Computed values

At the r2SCAN+rVV10 level, C19H16AuClN2 in Cc shows a theoretical least direct gap with spin-orbit coupling of 3.04 eV.
At the r2SCAN+rVV10 level, CdSeTeZn in R3m shows a theoretical least direct gap with spin-orbit coupling of 0.09 eV.
At the r²SCAN level, AgAlHg2S4 in I-42m shows a theoretical least direct gap with spin-orbit coupling of 0.90 eV.
According to r2SCAN+rVV10, Sb2Se in P1 has a theoretical least direct gap with spin-orbit coupling of 0.66 eV.
According to r2SCAN+rVV10, Cs2PbZn2Se4 in C2/m has a theoretical least direct gap with spin-orbit coupling of 1.72 eV.
At the r²SCAN level, HfO7Si2Sn in C2 shows a theoretical least direct gap with spin-orbit coupling of 3.39 eV.
According to r2SCAN+rVV10, AgBr4CeI in C2/m has a theoretical least direct gap with spin-orbit coupling of 0.83 eV.
At the r²SCAN level, In2PbS4 in Pnma shows a theoretical least direct gap with spin-orbit coupling of 1.99 eV.
According to r²SCAN, K2TeOF4 in Cmcm has a theoretical least direct gap with spin-orbit coupling of 5.46 eV.
According to r²SCAN, Ca3Ga3O14SbSi2 in P321 has a theoretical least direct gap with spin-orbit coupling of 4.53 eV.
According to r2SCAN+rVV10, Tl2Ag2ThS4 in C2/m has a theoretical least direct gap with spin-orbit coupling of 1.54 eV.
At the r²SCAN level, CsHO4RaSi in P21 shows a theoretical least direct gap with spin-orbit coupling of 4.30 eV.
At the r2SCAN+rVV10 level, I4InK2Rb in P2/m shows a theoretical least direct gap with spin-orbit coupling of 3.18 eV.
According to r2SCAN+rVV10, TaHTeSe in R3m has a theoretical least direct gap with spin-orbit coupling of 1.90 eV.
According to r2SCAN+rVV10, Po4Ra3Sr in Cmmm has a theoretical least direct gap with spin-orbit coupling of 1.21 eV.
According to r2SCAN+rVV10, AcCuS5U in C2/c has a theoretical least direct gap with spin-orbit coupling of 0.40 eV.
At the r²SCAN level, BiNa3O8V2 in P21/c shows a theoretical least direct gap with spin-orbit coupling of 2.96 eV.
At the r2SCAN+rVV10 level, Rb2TlLaBr6 in P21/c shows a theoretical least direct gap with spin-orbit coupling of 3.81 eV.
At the r²SCAN level, GaRh2SbTa2 in I-42d shows a theoretical least direct gap with spin-orbit coupling of 0.88 eV.
According to r2SCAN+rVV10, InSnF3 in Cm has a theoretical least direct gap with spin-orbit coupling of 2.89 eV.
At the r²SCAN level, O8SnW2 in P2/c shows a theoretical least direct gap with spin-orbit coupling of 3.38 eV.
According to r²SCAN, Ba2BiScO5 in Cmc21 has a theoretical least direct gap with spin-orbit coupling of 2.38 eV.
According to r²SCAN, TlPbVO5 in C2/c has a theoretical least direct gap with spin-orbit coupling of 2.31 eV.
According to r²SCAN, Ba2HgO6Te in C2/m has a theoretical least direct gap with spin-orbit coupling of 1.69 eV.